Computed values

At the PET-OMat-S (machine-learned potential) level, In$_2$B$_2$N$_2$SbAs (R3m, rhombohedral) (2/2 superlattice) shows a formation energy from the elements of 0.0 eV atom⁻¹.

At the DFT-PBE level, CdHg$_2$Zn$_3$Se$_3$S$_3$ (Cm, monoclinic) (1/1 superlattice) shows a formation energy from the elements of -0.5 eV atom⁻¹.

According to LAK, Hf$_3$CN (R32, rhombohedral) (remark: doubtful: it includes the strain energy of another functional's geometry) has a formation energy from the elements of -1.1 eV atom⁻¹.

According to DFT-PBE, Pd$_2$GeSi (Pmn2$_1$, orthorhombic) has a formation energy from the elements of -0.5 eV atom⁻¹.

According to MACE-MPA-0 (machine-learned potential), Sc$_2$AlGaO$_6$ (R3, rhombohedral) has a formation energy from the elements of -3.1 eV atom⁻¹.

According to WC, In$_3$GaAl$_2$Sb$_3$As$_3$ (Pmm2, orthorhombic) (1/1 superlattice) (remark: doubtful: it includes the strain energy of another functional's geometry) has a formation energy from the elements of -0.2 eV atom⁻¹.

At the PBEsol+D3(BJ) level, Ga$_3$P$_2$As (P$\bar{4}$m2, tetragonal) shows a formation energy from the elements of -0.3 eV atom⁻¹.

According to LAK, MoTeSe (R3m, rhombohedral) (remark: doubtful: it includes the strain energy of another functional's geometry) has a formation energy from the elements of -0.4 eV atom⁻¹.

At the PET-MAD-S 1.6+D3(BJ) (machine-learned potential) level, NaAgCl$_2$ (P4/mmm, tetragonal) (1/1 superlattice) shows a formation energy from the elements of -1.4 eV atom⁻¹.

At the DFT-r2SCAN level, Ag$_2$TaNbO$_6$ (R$\bar{3}$, rhombohedral) (1/1 superlattice) shows a formation energy from the elements of -2.2 eV atom⁻¹.

At the DFT-PBEsol level, PbSiGe$_2$ (P3m1, trigonal) shows a formation energy from the elements of 0.3 eV atom⁻¹.

According to MACE-MPA-0 (machine-learned potential), calcite-type ScBO$_3$ (R$\bar{3}$c, rhombohedral) has a formation energy from the elements of -3.2 eV atom⁻¹.